Calculated properties

When the aqueous oxidation of the Si-Si bond of SiF3-SiH2PH2 (a cluster model of phosphorus-doped silicon) by HO2⁻ (with 3 extra water molecules treated explicitly, 1 mol L⁻¹ etchant, oxidation via a multistep mechanism) is calculated with r2SCAN-D4/SMD//B3LYP-D4 (remark: this method missed its lab check), the Gibbs energy barrier at 25 °C (largest rise from the reactants or any minimum reached first) is 16.8 kJ/mol and the log10 of the Eyring rate per bond in s⁻¹ (25 °C, 1 mol/L of etchant) is 9.8.
When a rhodium-for-beryllium substitution in bromellite (beryllium monoxide) is calculated with r2SCAN, the Bader charge of the Rh atom (defect charge -3) is -0.82 e.
We ran PBEsol on HSE06 geometries on Mg on Al's site next to a vacancy of N in wurtzite AlN [P63mc] (charge -1, spin 1/2, about Cs symmetry, nucleus: N with 4 Al at 1.88 to 1.90 Å, 1.9 Å from the atom with the most spin, mean of 2 alike) and found that its isotropic ¹⁴N hyperfine coupling a is 13.0 MHz, its axial ¹⁴N hyperfine coupling b (A∥ = a + 2b) is 1.07 MHz, its quadrupole coupling eQVzz/h of ¹⁴N is 0.15 MHz and its net spin on the atom (in its Voronoi cell) is 0.026 electrons.
When gallium in an interstitial position in NbSi2 (niobium disilicide) [P6222] is calculated with r2SCAN (remark: not checked against measurements; it pushes an atom of Si off its site), the solution energy (against bulk Ga) is 3.45 eV.
When an ordered monolayer of the thiol C12H10S (R-SH → RS* + ½ H2, R = biphenyl-4-yl) on clean Co(0001) (packing density 3.17 molecules/nm², 1 per supercell) is calculated with optB88-vdW on rev-vdW-DF2 geometries (remark: not checked against measurements; noisy by about 0.05 eV), the work function of the uncoated surface is 5.23 eV.
When ML SnS2 atop polar ML CuGaP2Se6 (√3×√3/1×1 supercell, twist angle 30°, polar layer strained to match, its polarization pointing away from SnS2, which is on its Cu-free side) is calculated with rev-vdW-DF2 (remark: not checked against measurements), the valence band offset (SnS2's edge minus the polar layer's) is -0.882 eV, the valence band edge of SnS2 relative to the vacuum below the polar layer is -6.461 eV, the conduction band offset (SnS2's edge minus the polar layer's) is -0.073 eV and the conduction band edge of SnS2 relative to the vacuum below the polar layer is -4.918 eV.
We ran HSE06 on r2SCAN geometries on an O atom (bonded to 3 Ga; 2.62 Å from the defect) at an O vacancy holding one H (charge -1; as H on metal; the missing O was bonded to 3 Ga; nearest metals Ga at 2.0 Å, Ga at 2.2 Å, Ga at 2.2 Å, Ga at 3.4 Å and In at 3.5 Å) in amorphous In-Ga oxide (In:Ga = 1:5) (remark: such values missed their lab check; a learned potential made the glass; it may ionize in a larger cell; metals trap two of the electrons, and in HSE06 such forms are almost never as stable as charge +1) and found that its quadrupole coupling C_Q of ¹⁷O is 5.37 MHz.
We ran rev-vdW-DF2//r2SCAN+rVV10 on the reaction Al* + 3 F* + CH4(g) → Al vacancy + AlF2(CH3)(g) + HF(g) at a top Al atom (originally bonded to 6 F) on α-AlF3(01-12) at its sixfold site (1.92 nm² cell) (remark: r2SCAN+rVV10 missed its lab check on which materials etch) and found that its overall reaction energy per atom removed is 6.48 eV.
When the reaction Hf-O + H2 → Hf-H + H-O of one molecule with one Hf-O bond in vitreous Hf2Si2O5N2 (for one 2.21 Å Hf–O bond chosen for its low-energy transition state, attacked Hf coordinated by 6 O, leaving O by 3 Hf, Hf–O–Hf angles 99° and 137° to that bond) is calculated with PBE0-D3(BJ) on r2SCAN+rVV10 geometries (remark: the same calculation in r2SCAN+rVV10 missed its lab check on reaction energies; a learned potential made the glass; other bonds change too; the search is unsure in glasses with a metal; the attacked bond doesn't fully break), the reaction energy (from the free gas and the empty glass, negative if favourable) is 0.11 eV.
When the surface reaction CH3CH2I* → C2H5* + I* on the (111) face of rhodium at an initial methylcyclopentadienyl (MeCp) coverage of 1.9 nm⁻² (periodic surface cell of 1.57 square nanometres) is calculated with harmonic transition-state theory on RPBE//rev-vdW-DF2 (remark: any barrier to entering the layer is left out), the log10 of the reaction probability per collision from the gas (300 °C, if the layer doesn't block it) is -8.7.
We ran harmonic transition-state theory on RPBE//rev-vdW-DF2 on scission of surface-bound Al(CH3)3Cl into surface-bound Al(CH3)2Cl and CH3 on Ni(111) (remark: a bond is so stretched that an adsorbate may be little more than its pieces; a pose with a barely broken bond is lower; only an estimate, as no saddle converged) and found that its log10 of the backward rate constant in s⁻¹ (300 °C, per site at unit coverages) is 7.7.
When an O atom (bonded to 2 In and 1 Ga; 2.87 Å from the defect) at an O vacancy holding two H (charge +2; as one H on metal and a hydroxyl; the missing O was bonded to 3 In and 1 Ga; nearest metals Ga at 2.0 Å, In at 2.1 Å, In at 2.2 Å, In at 2.4 Å and In at 3.6 Å) in amorphous In-Ga oxide (In:Ga = 3:1) is calculated with HSE06 on r2SCAN geometries (remark: such values missed their lab check; a learned potential made the glass), the quadrupole coupling C_Q of ¹⁷O is 6.59 MHz.